the La2Pd5Cu5(101) surface (Pmmm, No. 47) was studied in r²SCAN, where its surface energy equals 1.5 J/m².